Formula; Symmetry; System; Theory; Result; measured
GaBNP; No. 156; under 1.5 GPa; rev-vdW-DF2; "lattice constant a 2.586 Å; lattice constant c 8.898 Å; density 4.044 g/cm³; mean distance to the nearest neighbour 2.040 Å; shortest distance from P to its first shell of neighbours 2.586 Å; longest distance from P to its first shell of neighbours 2.757 Å"; -
copper(II) sulfide; No. 131; -; r2SCAN; "lattice constant a 3.444 Å; lattice constant c 6.017 Å; density 4.450 g/cm³; mean distance to the nearest neighbour 2.286 Å; shortest distance from S to its first shell of neighbours 2.286 Å; longest distance from S to its first shell of neighbours 2.286 Å"; CuS (P63/mmc): density 4.6 g/cm³ (288 to 298 K)